Simulation summary

According to DLPNO-CCSD(T)/CBS//B3LYP-D4 plus ωB97M-V/SMD solvation with no outer waters and a literature proton hydration energy, the acid dissociation [Ag(OH)(H₂O)] ⇌ [Ag(OH)₂]⁻ + H⁺ in water (remark: the same calculation in ωB97M-V/SMD missed its lab check; the method's mean absolute error on like measurements is 4.4 log units) has a pKa value at 25 °C of 13.4.

At the B2GP-PLYP-D3(BJ)//ωB97X-D3(BJ) level, the electron-impact fragmentation of CF$_2$I$_2$ gas into the cation CFI$_2$⁺ and the atomic anion F⁻ (remark: not checked against measurements) shows a 0 K thermochemical limit for the reaction of 8.86 eV.

At the RPBE-D3(0) on r2SCAN+rVV10 geometries level, Ne/1H-MoSe$_2$ (one Ne atom, pristine free-standing monolayer) (remark: r2SCAN+rVV10 missed its lab check on the few such cases measured; partly strain, at r2SCAN+rVV10's lattice constant) shows a ΔE (free gas → permeation TS) of 7.28 eV, an activation barrier E$_a$ for the physisorbed species to penetrate the sheet of 7.32 eV and a barrier from the energy minimum inside the pore to the highest point along the translocation pathway of 0.166 eV.

According to PBEsol, the band of the Si-O stretch of O bonded to Hf and Si (one mode per cell) at the reacting site after the step O-H* + Hf(OMe)4 → O-Hf(OMe)3* + MeOH on α-cristobalite SiO2(101) with 4.9 single silanols per nm² (1.6 nm² cell) (remark: such values missed their lab check in r2SCAN+rVV10; the product may have lower forms) has an ω$_{harm}$ of 1026 cm⁻¹.

According to rev-vdW-DF2, TiCl$_3$ adsorbed on an aluminum-terminated γ-TiAl(110) slab has a minimum Ti(ads)-Ti(surf) bond distance of 2.67 Å, a minimum adsorbate–surface Ti–Al distance of 2.84 Å, a minimum adsorbate–surface Cl–Al distance of 2.37 Å and a largest Ti-Cl bond length inside the adsorbate of 2.43 Å.

At the PBE0-D3(BJ)//ωB97X-D3(BJ) level, the gas-phase ion-pair formation e⁻ + BI2 → BI⁺ + I⁻ + e⁻ (remark: not checked against measurements) shows a 0 K thermochemical limit for the reaction of 8.55 eV.

According to rev-vdW-DF2//r2SCAN+rVV10, the reaction O-H* + WF6 → O-WF5* + HF (first ligand exchange) on hydroxylated ZnO (wurtzite) (0001), 5.6 bridging OH/nm^2 (lateral cell area of 1.08 nm²) (remark: not checked against measurements; a more strongly bound state lies off this path; other bonds change too; the polar slab has an unscreened field) has an adsorption energy before reaction, E(adsorbed) − E(separated) of -2.44 eV.

According to r2SCAN, migration of the Y$_{Ga}$–V$_{Ga}$ pair in gallium arsenide (path: the lowest for long-range travel, charge -3) (remark: this method missed its lab check) has a migration volume (positive if pressure raises the barrier) of 1.0 Å³, a rate of change of the diffusion barrier with equibiaxial tensile strain in the (001) plane, lowest value over orientations of -51 meV/%, a biaxial strain sensitivity of the activation energy for migration, (001) plane, tension positive, signed maximum over orientations of 68 meV/%, a lowest (signed) strain coefficient of the migration energy among orientations, under uniaxial tension along [110] of -40 meV/% and a maximum strain derivative of the migration barrier over orientations, uniaxial stress along [110] (tensile strain positive) of 81 meV/%.